rhombohedral BiPd$_4$Mg$_3$ (R$\bar{3}$m) by r2SCAN => g(E$_F$) 0.28 per eV per atom
triclinic Ni$_3$Mn$_2$CrP$_6$O$_{24}$ (P1) by r2SCAN+U => g(E$_F$) 0.12 per eV per atom
rhombohedral Pt$_3$Ni$_4$ (R3) by r2SCAN => g(E$_F$) 1.13 per eV per atom
tetragonal RuY$_5$ (P4/mmm) by r2SCAN => g(E$_F$) 0.78 per eV per atom
tetragonal Al$_2$Pd$_4$TiSc (P4/mmm) by r2SCAN => g(E$_F$) 0.53 per eV per atom
Mg8In3 (P-1) by r2SCAN => g(E$_F$) 0.33 per eV per atom
tetragonal RhV$_3$Ta$_4$ (P4/mmm) by r2SCAN => g(E$_F$) 0.91 per eV per atom
tetragonal Bi$_2$Sc$_2$Sr$_2$S (I4/mmm) by r2SCAN+rVV10 => g(E$_F$) 0.69 per eV per atom
monoclinic U$_2$NaCs$_3$Se$_6$ (C2/m) by r2SCAN+rVV10 => g(E$_F$) 0.18 per eV per atom
hexagonal Al$_3$Zr$_3$C$_5$ (P6$_3$/mmc) by r2SCAN => g(E$_F$) 0.083 per eV per atom
monoclinic Nb$_2$MnTe$_6$ (C2/m) by r2SCAN+rVV10 => g(E$_F$) 0.42 per eV per atom
monoclinic Ga$_3$V$_4$Ti$_2$N$_3$ (C2/c) by r2SCAN => g(E$_F$) 0.35 per eV per atom